crystal & space group & case & method & result \\
\hline
Ni$_6$InSb & P$\bar{6}$m2 & - & DFT (PBEsol) & longitudinal wave velocity of the polycrystalline aggregate 5.371 km/s; shear sound speed (polycrystalline) 2.712 km/s; Debye temperature Θ$_D$ from the average sound velocity 391.1 K \\
Ti$_4$GePN$_2$ & P$\bar{6}$m2 & - & DFT (PBEsol) & formation energy per atom -1.47 eV per atom \\
Tl$_4$Au$_4$Se$_2$TeS & Imm2 & - & DFT (PBEsol) & direction-averaged hole mass m$_h$ (harmonic mean) 0.572 m_0 \\
TlNbOBr$_4$ & C2 & shear strain of +3.6% between the [010] and [100] directions & r²SCAN+rVV10 & ⟨d$_{NN}$⟩ 2.438 Å; shortest bond length from Nb to its first coordination sphere 1.767 Å; maximum first-shell Nb–neighbour separation r$_{max}$ 1.767 Å \\
W$_4$AlGe & I422 & - & hybrid DFT (HSE06) & minimum optical phonon frequency ω$_{min}$ at the Γ point (imaginary modes negative) 85.47 cm^-1 \\
Cu$_2$GaBSe$_4$ & I$\bar{4}$ & - & DFT (PBEsol) & volume per atom 18.9 Å^3/atom \\
Na$_2$MgZnAs$_2$ & P$\bar{4}$m2 & - & PET-OMAD-S (machine-learned potential) & volume per atom 21.2 Å^3/atom \\
In$_2$NP & P3m1 & biaxially strained by -0.75% in the (0001) plane & DFT (LDA) & calculated VBM–CBM gap 0.00 eV \\